1. a-SiC:H with 42 at.% H (modeled as Si40C44H60), reaction Si-C + HBr → Si-Br + H-C of one molecule with one Si-C bond, single Si–C bond (1.88 Å) chosen for a low TS energy, attacked Si with 3 C and 1 Si neighbours, leaving C with 2 H and 2 Si neighbours at angles of 111°, 111° and 112° to the bond: PBE0-D3(BJ) on r2SCAN+rVV10 geometries (remark: the glass is a bond-switching model) calculated Eg(Γ) before the molecule arrives 4.32 eV, calculated band gap Eg of the simulation cell (Γ point, pre-reactive complex) 4.34 eV, calculated HOMO–LUMO gap of the transition-state cell at Γ 4.26 eV, calculated Γ-point electronic gap of the cell in the reaction's final state 4.30 eV
2. non-crystalline Si4O5N2, reaction Si-N + HCl → Si-Cl + H-N of one molecule with one Si-N bond, one representative 1.71 Å bond, attacked Si coordinated by 1 O and 3 N, leaving N by 3 Si at 113° and 119° to that bond: PBE0-D3(BJ) on r2SCAN+rVV10 geometries (remark: a learned potential made the glass; the attacked bond doesn't fully break) calculated Γ-point electronic gap of the cell in the reaction's final state 5.76 eV
3. amorphous WO3, reaction W-O + HCl → W-Cl + H-O of one molecule with one W-O bond, at one 1.7 Å bond picked for a low transition state, with the attacked W bonded to 4 O, and the leaving O to 1 W: PBE0-D3(BJ) on r2SCAN+rVV10 geometries (remark: a learned potential made the glass; its cells are open ones, with large voids; the molecule splits at another bond first; the attacked bond doesn't fully break) calculated Γ-point electronic gap of the cell in the reaction's final state 4.27 eV
4. non-crystalline MgSiO3, reaction Mg-O + HCl → Mg-Cl + H-O of one molecule with one Mg-O bond, at one 1.91 Å bond chosen for a low-lying TS, where the attacked Mg has 5 O neighbors and the leaving O has 1 Si and 2 Mg, at 88° and 170° to the bond: r2SCAN+rVV10 (remark: a learned potential made the glass; the molecule falls apart with no barrier; the attacked bond doesn't fully break) calculated Γ-point electronic gap of the cell in the reaction's final state 4.52 eV
5. amorphous SiO2 network averaging 1/6 OH group per Si atom (model stoichiometry Si36O75H6), reaction Si-OH + H2S → Si-SH + H2O of one molecule with one Si-OH bond, scission of one typical 1.61 Å bond, first shell of attacked Si: 4 O, of departing O: 1 H + 1 Si, O-centered angle involving this bond 120°: r2SCAN+rVV10 (remark: the glass is a bond-switching model) calculated Eg(Γ) before the molecule arrives 6.12 eV, calculated band gap Eg of the simulation cell (Γ point, pre-reactive complex) 4.89 eV, calculated HOMO–LUMO gap of the transition-state cell at Γ 5.23 eV, calculated Γ-point electronic gap of the cell in the reaction's final state 4.91 eV
6. a-Si:H (10% H, H12Si108 cell), reaction Si-Si + HCl → Si-Cl + H-Si of one molecule with one Si-Si bond, for one 2.37 Å bond taken as typical, between an attacked Si with 4 Si nearest neighbours and a leaving Si with 4, at 90°, 96° and 116° to the bond: PBE0-D3(BJ) on r2SCAN+rVV10 geometries (remark: a learned potential made the glass) calculated Eg(Γ) before the molecule arrives 2.33 eV
7. non-crystalline La2O3, reaction La-O + HBr → La-Br + H-O of one molecule with one La-O bond, for one 2.41 Å La–O linkage taken as typical, its attacked La having 6 bonds to O and its outgoing O bridging 4 La at 95°, 98° and 110° to the linkage: PBE0-D3(BJ) on r2SCAN+rVV10 geometries (remark: a learned potential made the glass) calculated Eg(Γ) before the molecule arrives 5.65 eV
8. non-crystalline GeSe, reaction Ge-Se + H2 → Ge-H + H-Se of one molecule with one Ge-Se bond, at one Ge–Se bond (2.53 Å) chosen for its low-lying transition state, where the attacked Ge has 2 Se and 1 Ge neighbors and the leaving Se has 2 Ge neighbors and a bond angle of 99°: PBE0-D3(BJ) on r2SCAN+rVV10 geometries (remark: a learned potential made the glass; the highest of 2 saddles; a higher saddle may lie on the way) calculated HOMO–LUMO gap of the transition-state cell at Γ 2.04 eV
9. borophosphosilicate glass with three B and two P to 14 Si (modelled as Si28B6P4O75), reaction P-O + CH3OH → P-OCH3 + H-O of one molecule with one P-O bond, at one 1.57 Å bond picked for a low product, with the attacked P bonded to 4 O, and the leaving O to 1 P and 1 Si at an angle of 151° to the bond: PBE0-D3(BJ) on r2SCAN+rVV10 geometries (remark: the glass is a bond-switching model; the highest of 2 saddles; the H passes by way of another atom; a higher saddle may lie on the way) calculated HOMO–LUMO gap of the transition-state cell at Γ 6.66 eV
10. non-crystalline Hf2Si2O5N2, reaction Si-N + H2 → Si-H + H-N of one molecule with one Si-N bond, at one 1.68 Å bond picked as typical, with the attacked Si bonded to 2 O and 2 N, and the leaving N to 2 Si and 1 Hf at angles of 126° and 134° to the bond: PBE0-D3(BJ) on r2SCAN+rVV10 geometries (remark: a learned potential made the glass; the attacked bond doesn't fully break; a higher saddle may lie on the way) calculated HOMO–LUMO gap of the transition-state cell at Γ 5.15 eV
11. silicon-rich amorphous SiN:H network in which H makes up 13% of the atoms (Si52N56H16 cell), reaction Si-N + HCl → Si-Cl + H-N of one molecule with one Si-N bond, one representative 1.75 Å bond, attacked Si coordinated by 1 H and 3 N, leaving N by 3 Si at 108° and 133° to that bond: PBE0-D3(BJ) on r2SCAN+rVV10 geometries (remark: the glass is a bond-switching model) calculated Eg(Γ) before the molecule arrives 4.08 eV, calculated band gap Eg of the simulation cell (Γ point, pre-reactive complex) 4.05 eV, calculated Γ-point electronic gap of the cell in the reaction's final state 4.06 eV
12. non-crystalline La2Si2O7, reaction Si-O + HCl → Si-Cl + H-O of one molecule with one Si-O bond, at one 1.61 Å bond between the attacked Si (bonded to 4 O) and the leaving O (bonded to 1 Si and 2 La, at 99° and 109° to the bond), selected for its low transition state: PBE0-D3(BJ) on r2SCAN+rVV10 geometries (remark: a learned potential made the glass) calculated Eg(Γ) before the molecule arrives 6.96 eV
13. non-crystalline LaAlO3, reaction Al-O + HF → Al-F + H-O of one molecule with one Al-O bond, one site chosen for a low-lying TS, bond length 1.78 Å, attacked Al neighbors: 4 O, leaving O neighbors: 3 Al + 1 La, angles to the bond: 91°, 92°, 175°: PBE0-D3(BJ) on r2SCAN+rVV10 geometries (remark: a learned potential made the glass; the molecule falls apart with no barrier; the attacked bond doesn't fully break) calculated Γ-point electronic gap of the cell in the reaction's final state 6.08 eV